Task: estimate the TM result for Nb4InC2O (space group P-6m2).
Answer: density of states within about 0.4 eV of the Fermi level 0.443 states/eV per atom

Task: estimate the r²SCAN+D3(BJ)-ATM+SOC result for a substitutional Ta impurity at the Zr site (Ta_{Zr}) (15-fold site) in Zr5Ge3 (space group P63/mcm) (1 in 20).
Answer: density of states within about 0.4 eV of the Fermi level 0.530 states/eV per atom

Task: estimate the HSE06 result for a neutral N vacancy (V_{N}) (site 1 of 2) in Al5N4P (space group I-4m2) (50-atom cell).
Answer: density of states within about 0.4 eV of the Fermi level 0.090 states/eV per atom

Q: What does r²SCAN+D4 give for a neutral Cs vacancy (V_{Cs}) in Cs2SbOF5 (space group I4mm) (36-atom cell)?
A: The net spin moment of the cell is 1 μB and the largest spin moment on one atom is 0.280 μB.

Task: estimate the PBEsol result for the WFe3 (111) surface (space group Pm-3m) (6.2 Å film).
Answer: net moment 0.79 μB per atom

Task: estimate the HSE12s result for the NaRhS2 (11-20) surface (space group P-3m1) (7.2 Å film) (remark: doubtful: it includes the strain energy of another functional's geometry).
Answer: surface energy 1.09 J/m²

Task: estimate the r2SCAN result for the Cu2AlBSe4 (100) surface (space group I-4) (5.4 Å film) (remark: doubtful: the cells may differ in a second way, such as a distortion that only some of them made, so their differences needn't come from the stated change).
Answer: electron affinity 4.74 eV

Task: estimate the PBEsol result for a substitutional Sn impurity at the Y site (Sn_{Y}) in M-YTaO4 (1 in 4) (remark: doubtful).
Answer: net spin moment of the cell 0.085 μB and largest spin moment on one atom 0.020 μB